With r²SCAN, we obtain for monoclinic NaZr4C2O4 (space group P2/m, monoclinic) an enthalpy of formation of -2.34 eV atom⁻¹.
Calculations on cubic Np4Tc7Ge6 (space group Im-3m, cubic) with r²SCAN yield an enthalpy of formation of -0.46 eV atom⁻¹.
Calculations on triclinic ZnSCl2 (space group P1, triclinic) with r²SCAN yield an enthalpy of formation of -1.02 eV atom⁻¹.
With r2SCANh, we obtain for monoclinic Ag24As7PS32 (space group Cm, monoclinic) an enthalpy of formation of -0.20 eV atom⁻¹.
Calculations on cubic HfTaIr6 (space group Fm-3m, cubic) with r²SCAN yield an enthalpy of formation of -0.81 eV atom⁻¹.
With r²SCAN, we obtain for rhombohedral Ac6TaO12 (space group R-3, rhombohedral) an enthalpy of formation of -3.46 eV atom⁻¹.
Calculations on monoclinic LiGdGe30Te24Se8 (space group Cm, monoclinic) with r2SCAN+rVV10 yield an enthalpy of formation of -0.14 eV atom⁻¹.
Calculations on Ta4Au2C3 (space group P-3m1) with r²SCAN yield an enthalpy of formation of -0.55 eV atom⁻¹.
Calculations on triclinic Bi6Mo2O15 (space group P1, triclinic) with r2SCAN+rVV10 yield an enthalpy of formation of -1.64 eV atom⁻¹.
Calculations on tetragonal ThZrBi (space group P4/nmm, tetragonal) with r2SCAN+rVV10 yield an enthalpy of formation of -0.53 eV atom⁻¹.
Calculations on LiNi2AlO6 (space group C2/m) with r2SCAN+U+rVV10 yield an enthalpy of formation of -1.63 eV atom⁻¹.
Calculations on rhombohedral Ge3Te2O12 (space group R-3, rhombohedral) with HSE06 yield an enthalpy of formation of -1.09 eV atom⁻¹.
Calculations on tetragonal Ti3WGe4Sb2Te2 (space group P4mm, tetragonal) with r²SCAN yield an enthalpy of formation of -0.33 eV atom⁻¹.
Calculations on A15 Nb3Ge with BEEF-vdW yield an enthalpy of formation of -0.27 eV atom⁻¹.
Calculations on tetragonal Hf2Pt2SnGe (space group I-42d, tetragonal) with r2SCAN+rVV10 yield an enthalpy of formation of -1.05 eV atom⁻¹.
With r²SCAN, we obtain for orthorhombic Sc3Sb2Se (space group Immm, orthorhombic) an enthalpy of formation of -1.35 eV atom⁻¹.